{"compound": "gaseous Hf(N(CH3)2)2(HCOO)Cp", "method": "ωB97X-D3(BJ)", "molecular dipole moment [D]": 0.63}
{"compound": "gaseous Al(C5Me5)2H", "system": "from the crystal with space group Pbca, 8 formula units per primitive cell", "method": "rev-vdW-DF2", "molecular dipole moment [D]": 1.46, "Al-C bond length (avg.) [Å]": 2.272}
{"compound": "gaseous Hf(CH3S)Cl3", "method": "ωB97X-D3(BJ)", "molecular dipole moment [D]": 2.12}
{"compound": "gaseous RhHCp(SH)", "method": "ωB97X-D3(BJ)", "molecular dipole moment [D]": 3.86}
{"compound": "gaseous Y(NMe2)2(OH)", "system": "name: bis(dimethylamido)(hydroxo)yttrium", "method": "ωB97M-V without VV10//ωB97X-D3(BJ)", "molecular dipole moment [D]": 0.39}
{"compound": "gaseous Hf(OSi(NH2)3)(CH3)2Cp", "method": "ωB97X-D3(BJ)", "molecular dipole moment [D]": 2.86}
{"compound": "gaseous Mo(CH3O)3Cl2", "method": "ωB97X-D3(BJ)", "molecular dipole moment [D]": 3.12}
{"compound": "gaseous CrO2(CH3O)Cl", "method": "ωB97X-D3(BJ)", "molecular dipole moment [D]": 3.19}
{"compound": "an isolated pair of neutral Lu and Pb atoms", "system": "lowest electronic state found, positive if the Pb end is positive", "method": "scalar-relativistic r2SCAN", "dipole at 1.6 Å internuclear separation [D]": -3.84, "dipole at 1.8 Å internuclear separation [D]": -3.51, "dipole at 2 Å internuclear separation [D]": -3.67, "dipole at 2.2 Å internuclear separation [D]": -2.26, "dipole at 2.4 Å internuclear separation [D]": -2.94, "dipole at 2.6 Å internuclear separation [D]": -2.18}
{"compound": "gaseous MoO(OC6H5)(acac)2(OH)", "system": "acac: acetylacetonate", "method": "ωB97X-V", "molecular dipole moment [D]": 5.32}
{"compound": "gaseous MoO2(cyclo[NSiH2NHSiH2])(acac)", "system": "acac: acetylacetonate", "method": "ωB97X-D3(BJ)", "molecular dipole moment [D]": 6.12}
{"compound": "gaseous Mo(C6H6)(SiH3)2(CO)2", "method": "ωB97X-D3(BJ)", "molecular dipole moment [D]": 6.86}